First-principles data

| formula | symmetry | system | functional | remark | E_surf [J/m²] |
|---|---|---|---|---|---|
| RbPb2F5 | I4/mcm | (110) surface | r2SCAN+rVV10 | - | 0.20 |
| cubic Pb2K2O3(100) surface | I2_13, no. 199 | - | r2SCAN+rVV10 | - | 0.60 |
| orthorhombic Co5BaAs3(112) surface | Cmcm, no. 63 | - | r2SCAN meta-GGA | - | 1.18 |
| tetragonal Ni2Fe5(107) surface | I4/mmm, no. 139 | - | r2SCAN meta-GGA | - | 2.40 |
| tetragonal Th8Nd(411) surface | I4/mmm, no. 139 | - | r2SCAN meta-GGA | - | 1.15 |
| Ca2BiO2(AsO4) | Cmc21 | (110) surface | r2SCAN+rVV10 | - | 0.82 |
| hexagonal Al3Ag2La(11-21) surface | P6/mmm, no. 191 | - | r2SCAN meta-GGA | - | 1.16 |
| orthorhombic NaLaC2O6(102) surface | Pmc2_1, no. 26 | - | r2SCAN+rVV10 | may be polar | 0.78 |
| α-AlLiH4(011) surface | P2_1/c, no. 14 | - | r2SCAN meta-GGA | - | 0.21 |
| orthorhombic Pd2Mn(001) surface | Pnma, no. 62 | - | r2SCAN meta-GGA | - | 1.75 |
| orthorhombic SiSe(210) surface | Pnma, no. 62 | - | r2SCAN meta-GGA | - | 0.01 |
| tetragonal Ta4Ra4O11(112) surface | P4/mmm, no. 123 | - | r2SCAN meta-GGA | - | 1.16 |
| hexagonal Pt2CaB(11-20) surface | P6_222, no. 180 | - | r2SCAN meta-GGA | - | 1.35 |
| trigonal GaCr2V3(0001) surface | P-3m1, no. 164 | spin-restricted | DFT (PBEsol) | - | 2.73 |
| orthorhombic MoBa3N4(100) surface | Pbca, no. 61 | - | r2SCAN meta-GGA | - | 0.60 |
| rhombohedral NbCr3S8(01-12) surface | R-3m, no. 166 | - | r2SCAN meta-GGA | - | 0.34 |
| Zn2Sn2SbP3 | C2 | (110) surface | r2SCAN+rVV10 | may be polar | 0.84 |
| BaHgS2 | Pmc21 | (111) surface | r2SCAN+rVV10 | perhaps lowered by a distortion | 0.64 |
| monoclinic YO2H(001) surface | P2_1/m, no. 11 | - | r2SCAN meta-GGA | - | 0.42 |
| CaCu5-type Ni5Y(20-21) surface | - | - | r2SCAN meta-GGA | - | 2.11 |
| orthorhombic GaCo5Mn6(001) surface | Cmmm, no. 65 | - | r2SCAN meta-GGA | - | 2.00 |
| hexagonal GaFeMn(21-30) surface | P6_3/mmc, no. 194 | - | r2SCAN meta-GGA | - | 1.77 |
| tetragonal Mn2TbGe2(104) surface | I4/mmm, no. 139 | - | r2SCAN meta-GGA | - | 1.21 |
| monoclinic Sn2Cd2As3P(100) surface | C2, no. 5 | - | r2SCAN+rVV10 | - | 0.75 |